* hexagonal Ru [P6₃/mmc], C_i-H_i defect pair, 96-atom host supercell: PBEsol on rescaled r²SCAN geometries (remark: not checked against measurements) E_b of the most stable configuration found (E_b > 0 for attraction) 0.012 eV
* cubic Mo [Im3̄m], substitutional Mn-Mn pair on Mo sites, supercell of 108 sites, pair 4.48 Å apart on sites 4.46 Å apart with 2 host neighbours in common, moments aligned parallel: RPBE on rescaled r²SCAN geometries (remark: the same calculation in r2SCAN missed its lab check on indium's pairs in Cu and Ag; the functionals find different magnetic states) E_bind (> 0 attractive, < 0 repulsive) -0.015 eV